First-principles data

crystal & case & functional & remark & result \\
\hline
amorphous 1:2:1 indium-gallium-zinc oxide & O atom (bonded to 2 In and 2 Zn; 3.98 Å from the defect) at interstitial H (charge -1; as a hydroxyl; nearest metals Zn at 2.2 Å, Ga at 2.2 Å, In at 2.7 Å, Zn at 2.8 Å and Ga at 3.1 Å) & r²SCAN & such values missed their lab check; a learned potential made the glass; metals trap two of the electrons, and in HSE06 such forms are almost never as stable as charge +1 & ¹⁷O C_Q -2.16 MHz; η$_Q$ 0.33 \\
amorphous 2:1:2 indium-gallium-zinc oxide & O atom (bonded to 2 In and 2 Zn; 2.67 Å from the defect) at an O vacancy (charge 0; the missing O was bonded to 2 In, 1 Ga and 1 Zn; nearest metals Zn at 1.5 Å, Ga at 1.6 Å, In at 2.7 Å, In at 2.7 Å and Zn at 3.2 Å) & r²SCAN & such values missed their lab check; a learned potential made the glass; the sign means little, as η is near 1 & ¹⁷O C_Q -1.56 MHz; η$_Q$ 0.96 \\
amorphous In-Ga oxide (In:Ga = 3:1) & O atom (bonded to 4 In at 2.10 to 2.37 Å), defect-free, quenched sample 5 & r²SCAN & such values missed their lab check; a learned potential made the glass & ¹⁷O C_Q 2.62 MHz; η$_Q$ 0.52 \\
amorphous 5:1:3 indium-gallium-zinc oxide & O atom (bonded to 2 In and 1 Ga; 2.89 Å from the defect) at an O vacancy with one H 3.8 Å away (charge -1; as H on metal; the missing O was bonded to 1 Ga and 2 Zn; the metals nearest to the vacant site are In at 1.6 Å, In at 1.8 Å, Zn at 1.9 Å, Zn at 3.5 Å and In at 3.6 Å) & HSE06 on r²SCAN geometries & such values missed their lab check; a learned potential made the glass; it may ionize in a larger cell; metals trap two of the electrons, and in HSE06 such forms are almost never as stable as charge +1 & ¹⁷O C_Q -3.50 MHz \\
amorphous ternary oxide containing indium and gallium in a mole ratio of 1 to 2 & O atom (bonded to 3 Ga; 2.33 Å from the defect) at an O vacancy holding one H (charge -1; as H on metal; the missing O was bonded to 2 Ga; nearest metals Ga at 1.4 Å, Ga at 1.7 Å, Ga at 2.6 Å, In at 2.9 Å and In at 3.5 Å) & LAK on r²SCAN geometries & such values missed their lab check; a learned potential made the glass; metals trap two of the electrons, and in HSE06 such forms are almost never as stable as charge +1 & ¹⁷O C_Q 4.14 MHz \\
amorphous ternary oxide containing gallium and zinc in a mole ratio of 1 to 5 & O atom (bonded to 4 Zn; 4.00 Å from the defect) at an O vacancy holding one H (charge +1; as H on metal; the missing O was bonded to 5 Zn; nearest metals Zn at 1.9 Å, Zn at 2.3 Å, Zn at 2.3 Å, Zn at 2.4 Å and Zn at 2.7 Å) & LAK on r²SCAN geometries & such values missed their lab check; a learned potential made the glass & ¹⁷O C_Q 1.76 MHz \\
amorphous InGaZnO$_4$ with a low mass density of 4.75 g cm⁻³ & O atom (bonded to 2 In and 1 Ga; 3.06 Å from the defect) at an O vacancy holding one H (charge +1; as H on metal; the missing O was bonded to 2 In and 1 Ga; nearest metals Ga at 1.7 Å, In at 2.2 Å, In at 2.3 Å, Ga at 3.0 Å and Zn at 3.1 Å) & LAK on r²SCAN geometries & such values missed their lab check; a learned potential made the glass & ¹⁷O C_Q 5.00 MHz \\
amorphous 4:1:1 indium-gallium-zinc oxide & O atom (bonded to 2 In and 1 Ga; 2.62 Å from the defect) at interstitial H (charge -1; as a hydroxyl; nearest metals In at 2.5 Å, In at 2.5 Å, Zn at 2.5 Å, In at 2.8 Å and In at 3.0 Å) & HSE06 on r²SCAN geometries & such values missed their lab check; a learned potential made the glass; metals trap two of the electrons, and in HSE06 such forms are almost never as stable as charge +1; includes a lasting rearrangement of the glass & ¹⁷O C_Q 4.87 MHz \\